DFT results

* tetragonal perovskite barium titanate, +2% biaxial strain in the (110) plane: GW (G₀W₀@PBE) theoretical energy band gap 3.26 eV; vs measured: unstrained BaTiO3 (perovskite, P4mm): band gap = 3.3 eV (approximate)